Calculated properties

With PBE0-D3(BJ) on r2SCAN+rVV10 geometries, we obtain for the reaction Si-Si + NH3 → Si-NH2 + H-Si of one molecule with one Si-Si bond in amorphous SiOₓ with x = 1.75 (modelled as Si40O70) (at one 2.35 Å bond picked as typical, with the attacked Si bonded to 3 O and 1 Si, and the leaving Si to 3 O and 1 Si at angles of 102°, 103° and 132° to the bond) (remark: the glass is a bond-switching model) a calculated supercell bandgap at the Γ point prior to insertion of the molecule of 6.37 eV, a calculated E$_{g}$ (supercell, Γ, pre-reaction complex) of 6.35 eV, a calculated E$_{LUMO}$ − E$_{HOMO}$ at Γ for the TS cell of 6.00 eV and a calculated Γ–Γ gap of the periodic cell in the product configuration of 6.43 eV.
Calculations on the reaction La-O + HCl → La-Cl + H-O of one molecule with one La-O bond in amorphous La2O3 (at one 2.78 Å bond picked for a low transition state and for a low product, with the attacked La bonded to 7 O, and the leaving O to 4 La at angles of 83°, 103° and 163° to the bond) with PBE0-D3(BJ) on r2SCAN+rVV10 geometries (remark: a learned potential made the glass) yield a calculated supercell bandgap at the Γ point prior to insertion of the molecule of 5.41 eV.
Calculations on the reaction Y-O + H2 → Y-H + H-O of one molecule with one Y-O bond in amorphous-phase Y$_{2}$O$_{3}$ (single representative site, r(Y–O) = 2.29 Å, 6 O on the attacked Y, 4 Y on the leaving O, angles to the bond 99°/114°/120°) with PBE0-D3(BJ) on r2SCAN+rVV10 geometries (remark: a learned potential made the glass) yield a calculated supercell bandgap at the Γ point prior to insertion of the molecule of 5.98 eV.
With PBE0-D3(BJ) on r2SCAN+rVV10 geometries, we obtain for the reaction Al-O + H2S → Al-SH + H-O of one molecule with one Al-O bond in amorphous LaAlO3 (at one 1.76 Å bond picked as typical, with the attacked Al bonded to 4 O, and the leaving O to 2 Al and 1 La at angles of 120° and 134° to the bond) (remark: a learned potential made the glass) a calculated supercell bandgap at the Γ point prior to insertion of the molecule of 5.87 eV.